First-principles data

WC gives La<sub>2</sub>YO<sub>3</sub> (P-3m1) (-2.4% isotropic strain within the (0001) plane) an average DOS within approximately ±0.2 eV of the Fermi level of 0.466 states/eV per atom.

optB88-vdW predicts that Sn<sub>7</sub>C (P-43m) (+4.5% [001]/[110] shear strain) has an average DOS within approximately ±0.2 eV of the Fermi level of 0.402 states/eV per atom, an energy relative to the unstrained structure of 3.487 meV per atom and a σ<sub>shear</sub> of 0.791 GPa.